crystal & case & theory & remark & result \\
\hline
aqueous cleavage of the Si-O bond of Si(OSiH3)2(SiH3)-OSiH3 (a cluster model of silicon's native oxide) by HF with H3O⁺ & 3 more waters included explicitly, 1 mol dm⁻³ etchant with its components already associated, proceeds associatively & ωB97M-V/C-PCM//B3LYP-D4 & this method missed its lab check & reactant-complex free energy at 25 °C, referenced to the free reactants 43.9 kJ/mol; free energy of TS1 with respect to the isolated reactants at 25 °C (Si–F formation with 3 H transfers) 72.8 kJ/mol; free energy of intermediate 1 (adduct) at 25 °C with respect to the separated reactants 52.6 kJ/mol; Gibbs free energy change from the separated reactants to the second intermediate, an adduct, at 25 °C 52.1 kJ/mol; ΔG(isolated reactants → transition state 2) for cleavage of the Si–O bond at 25 °C 59.0 kJ/mol; ΔG$_{PC}$ relative to isolated reactants (T = 25 °C) 28.1 kJ/mol \\
cleavage of the Y–O bond by H$_2$O$_2$ (O–O bond retained) in water for the YCl$_2$(H$_2$O)-OY(OH)$_2$(H$_2$O) cluster model of Y$_2$O$_3$ & 3 extra explicit H2O, [etchant] = 1 M, incoming ligand coordinates to the metal first & ωB97M-V/C-PCM//B3LYP-D4 & this method missed its lab check; includes the metal's uptake of water; the metal may hold too few waters; forms with a further bridge, which can be much lower, were left out & reactant-complex free energy at 25 °C, referenced to the free reactants -115.6 kJ/mol; G$_{rel}$ of the 1st TS (forming Y–O bond, 25 °C, zero at separated reactants) -71.5 kJ/mol; ΔG for forming the first intermediate, with the bond unbroken and a new non-water ligand on the metal, from the separate reactants at 25 °C -118.6 kJ/mol; second-intermediate free energy referenced to the free reactants (bond not yet broken, entering group other than water bonded to the metal, 25 °C) -128.3 kJ/mol; G(TS3, 2 H transfers) − ΣG(isolated reactants) at 25 °C -87.2 kJ/mol; Gibbs free energy at 25 °C of the 3rd intermediate (bond uncleaved, newly coordinated non-aqua ligand on the metal) minus that of the isolated reactants -90.8 kJ/mol \\